Calculated properties

PET-OMat-S (machine-learned potential) gives the point defect Ni_Rh in Al₃RhHf₂ (space group R3̄m) (1 in every 4 substituted) a substitution energy of 0.82 eV.
PBEsol predicts that Na substituting for Si in Y5Si3 (space group P63/mcm) (1 in 12) has a substitution energy of 3.70 eV.
PET-OMAD-S (machine-learned potential) predicts that the point defect Tl_In in InLa₃O (space group R3̄m) (1 in every 7 substituted) has a substitution energy of 0.20 eV.
LDA predicts that the point defect Hg_Na in Be₄NaAs₃ (space group P4/mmm) (1 in every 8 substituted) (remark: doubtful: it includes the strain energy of another functional's geometry) has a substitution energy of 1.92 eV.
MACE-MPA-0 (machine-learned potential) gives Cd substituting for Hg (9-fold site) in CsHg (space group P-1) (1 in 16) a substitution energy of 0.40 eV.
HSE06 gives the point defect Ag_V in A15 SnV₃ (space group Pm3̄n) (1 in every 24 substituted) a substitution energy of 0.98 eV.
SevenNet-l3i5 (machine-learned potential) gives the point defect Bi_Ge in FeCu₂GeSe₄ (space group Fmm2) (1 in every 4 substituted) a substitution energy of 0.38 eV.
PET-OMat-S (machine-learned potential) predicts that the point defect Pt_Co in Cu₂CoRu (space group P4/mmm) (1 in every 9 substituted) has a substitution energy of -0.66 eV.
MS1 predicts that the point defect Au_K in LaKO₂ (space group P6₃/mmc) (1 in every 8 substituted) (remark: doubtful: it includes the strain energy of another functional's geometry) has a substitution energy of 2.70 eV.
HSE06 gives the point defect Sr_Rb in Ca₂KRbSb₂ (space group P4mm) (1 in every 4 substituted) (remark: doubtful: it includes the strain energy of another functional's geometry) a substitution energy of 0.55 eV.
r²SCAN+D3(BJ) predicts that the point defect Sb_Hf in HfV₂MgO₆ (space group R3) (1 in every 4 substituted) (remark: doubtful: it includes the strain energy of another functional's geometry) has a substitution energy of 7.10 eV.
PET-OMat-S (machine-learned potential) predicts that the point defect Mn_Fe in Fe₂UP₂ (space group I4/mmm) (1 in every 10 substituted) has a substitution energy of -0.06 eV.
r²SCAN+D3(BJ) predicts that Pt substituting for Nb (site 2 of 2) in NbSe2 (space group P63/mmc) (1 in 16) (remark: doubtful: the cells may differ in a second way, such as a distortion that only some of them made, so their differences needn't come from the stated change) has a substitution energy of 2.37 eV.
PET-OMat-S (machine-learned potential) predicts that the point defect Al_Ge in PtSrBaGe (space group R3m) (1 in every 7 substituted) has a substitution energy of 0.18 eV.
MS0 gives the point defect Al_Mg in ZnLa₄Mg (space group P4/mmm) (1 in every 4 substituted) (remark: doubtful: it includes the strain energy of another functional's geometry) a substitution energy of -0.48 eV.
PBEsol predicts that the point defect Br_Se (site 2 of 3) in CuLa₃SiSe₇ (space group P6₃) (1 in every 14 substituted) has a substitution energy of 0.74 eV.
MACE-MPA-0 (machine-learned potential) gives the point defect Sb_Te (next to 3 Hg and 1 Zn) in Zn₂Hg₂S₃Te (space group Pm) (1 in every 4 substituted) a substitution energy of 0.85 eV.
MS1 gives Mg substituting for Li in LiInP2O7 (space group P21) (1 in 6) (remark: doubtful: it includes the strain energy of another functional's geometry) a substitution energy of 1.29 eV.
PBEsol predicts that the point defect W_Cu (4-fold site) in Cu₄O₃ (space group I4₁/amd) (1 in every 16 substituted) (remark: doubtful: it relaxed to a cell whose proportions differ from the given one's by over 8%) has a substitution energy of -0.70 eV.
PET-OMAD-S (machine-learned potential) predicts that Ga substituting for Zn in BaZnSn (space group P63/mmc) (1 in 8) has a substitution energy of -0.24 eV.
PET-OMat-S (machine-learned potential) gives the point defect Ca_Bi in GeBi₂Te₄ (space group R3̄m) (1 in every 8 substituted) (remark: doubtful: it includes the strain energy of another functional's geometry) a substitution energy of -2.47 eV.
PET-MAD-S 1.6 (machine-learned potential) gives the point defect Ge_Si in B20 nickel monosilicide (space group P2₁3) (1 in every 16 substituted) a substitution energy of 0.69 eV.
PBEsol gives the point defect Bi_Ge in copper germanium sulphide (space group Imm2) (1 in every 5 substituted) a substitution energy of 0.74 eV.
PBEsol predicts that the point defect Co_Ni in NiMg₂O₄ (space group Imma) (1 in every 8 substituted) (remark: doubtful) has a substitution energy of -0.71 eV.